Simulation summary

La<sub>5</sub>LuO<sub>9</sub> (P3m1, trigonal), V<sub>O</sub><sup>0</sup> (site 1 of 9), 45-atom supercell by DFT-r2SCAN → computed widest band gap in the vicinity of the Fermi level 3.136 eV, computed E<sub>gap</sub> (HOMO-LUMO) 0.917 eV